We ran DD-r2SCANH with spin-orbit coupling on Y<sub>6</sub>WO<sub>12</sub> in R-3 and found that its DD-r2SCANH minimum direct gap minus fundamental gap is 0.06 eV.

When Sr<sub>3</sub>Ga<sub>2</sub>O<sub>6</sub> in I4/mmm is calculated with DD-r2SCANH with spin-orbit coupling, the DD-r2SCANH minimum direct gap minus fundamental gap is 0.68 eV.

When K<sub>2</sub>PdS<sub>2</sub> in Immm is calculated with DD-r2SCANH with spin-orbit coupling, the DD-r2SCANH minimum direct gap minus fundamental gap is 0.60 eV.

We ran DD-r2SCANH with spin-orbit coupling on stannite-type Cu<sub>2</sub>MgSnS<sub>4</sub> and found that its DD-r2SCANH minimum direct gap minus fundamental gap is 0.00 eV.

We ran DD-r2SCANH with spin-orbit coupling on ZnIn2SnP4 in I-4 and found that its DD-r2SCANH minimum direct gap minus fundamental gap is 0.00 eV.

We ran DD-r2SCANH with spin-orbit coupling on Na<sub>2</sub>ZnSiO<sub>4</sub> in Pc and found that its DD-r2SCANH minimum direct gap minus fundamental gap is 0.22 eV.

When TlV<sub>3</sub>O<sub>9</sub> in C2/c is calculated with DD-r2SCANH with spin-orbit coupling, the DD-r2SCANH minimum direct gap minus fundamental gap is 0.00 eV.

When TaVO<sub>5</sub> in Pnma is calculated with DD-r2SCANH with spin-orbit coupling, the DD-r2SCANH minimum direct gap minus fundamental gap is 0.02 eV.